According to r²SCAN, tetragonal La2AuSn8 (space group #123) has a real part of the dielectric function at 633 nm of -21 and an Im(ε) at 633 nm of 22. At the HSE level, Ba3Sr3As2P4 (space group P-62m) shows a computed Eg^dir of 1.61 eV and a computed band gap including spin-orbit coupling of 1.01 eV. At the r²SCAN level, KSbB2O6 (space group Cc) shows a me* of 0.65 m_e. According to r²SCAN+rVV10, monoclinic C6H5Cl2NaO4S (space group #14) has a hole effective mass along b of 6.4 m_e and a c-axis hole effective mass of 8.5 m_e.